Within PBE, TaW (space group Pm-3m, #221) is found to have a volume of 17.1 Å³ per atom. Within PBE+D3, a two-dimensional structure of indium(III) telluride is found to have an ionization energy of 4.81 eV. Within rev-vdW-DF2, ClGa2Sb (space group P-6m2, #187) is found to have a lattice constant a of 3.656 Å, a lattice constant c of 19.64 Å, a density of 4.333 g/cm³ and a mean distance to the nearest neighbour of 2.619 Å. In2PSiW2 (space group Amm2, #38) was studied in PBE+D3(BJ), where its formation energy equals 0.05 eV per atom. F2Li2NbP2Ta (space group P-6m2, #187) was studied in SevenNet-0 (machine-learned potential), where its lowest optical phonon at the zone centre (negative if imaginary) equals -88.66 cm⁻¹. Within AM05, BeZnTe2 (space group P3m1) is found to have a volume of 25.2 Å³ per atom. Within r²SCAN, MoO6Te (space group Pm, #6) (remark: doubtful: it includes the strain energy of another functional's geometry) is found to have a formation energy of -1.27 eV per atom. ordered Ga0.375Al0.625N (space group P3m1, #156) (P3m1 atomic arrangement with 38% mixed pairs) was studied in PBEsol, where its density equals 4.381 g/cm³, its mean distance to the nearest neighbour equals 1.905 Å, its lattice constant a equals 3.138 Å and its lattice constant c equals 20.27 Å. Within PBE+D3, CaGa2P2 (space group P63/mmc, #194) (biaxial ε∥ = +2.4%, (0001) plane) is found to have a volume of 22.0 Å³ per atom. Within r²SCAN+rVV10, Cl8NW2 (space group P-1, #2) (biaxial ε∥ = +2%, (001) plane) (remark: doubtful) is found to have a density of states within about 0.4 eV of the Fermi level of 0.384 states/eV per atom. Within r²SCAN, Ca3Ru2NiO9 (space group Cmcm) is found to have a magnetic moment of 0.00 μB per atom. Within PBE, CdPb3Te4 (space group R-3m, #166) (remark: doubtful: the gap is so narrow that the bands may be inverted) is found to have an electron effective mass of 0.13 electron masses. AlBiO6Ti2 (space group P4/mmm, #123) (under 7.5 GPa) was studied in PBEsol, where its volume equals 11.3 Å³ per atom. AlCNW (space group P3m1, #156) was studied in PBEsol, where its theoretical band gap equals 0.00 eV. AlGaInN3 (space group P3m1, #156) was studied in PBE, where its hole mass (harmonic mean over directions) equals 0.521 m_e. A two-dimensional structure of magnesium iodide (uniaxially strained in-plane by +1.6%, normal to a shortest lattice vector) was studied in MS2, where its energy relative to the unstrained cell equals 1.132 meV/atom and its uniaxial stress, positive in tension equals 0.464 N/m.